beta-SiC, B atom occupying a C lattice site by DD-RSH-CAM (remark: a lower state may be missing; this method missed its lab check on levels) => zero phonon line (electron capture at charge 0) 1.60 eV, relaxation energy (electron capture at charge 0) 0.39 eV, mean phonon energy (electron capture at charge 0) 88 meV, lower bound on the Huang Rhys factor (electron capture at charge 0) 4.4, classical barrier to nonradiative capture (electron capture at charge 0) 0.94 eV, emission peak if radiative (electron capture at charge 0) 1.21 eV